With r2SCAN+rVV10, we obtain for Eu-151 Moessbauer spectrometry of AsBa₂BiEu₂O in I4mm, #107 an isomer shift against EuF3 (Eu) of -9.1 mm/s, a quadrupole coupling (Eu) of -27.39 mm/s, a field gradient Vzz (Eu) of -21.8 ×10²¹ V/m² and a field gradient's asymmetry (Eu) of 0.01.

Calculations on Sc2Ag3 in I4/mmm with DFT (r2SCAN) (remark: metallic, and in good metals electrons carry most of the heat) yield an electronic thermal conductivity by Wiedemann Franz at 300 K of 33 W/(m K), a bulk over shear modulus of 2.72, a longitudinal sound speed of 4.41 km/s, a transverse sound speed of 2.19 km/s, a mean sound speed of 2.46 km/s, a Debye temperature of 274 K and a minimum lattice thermal conductivity of 0.68 W/(m K).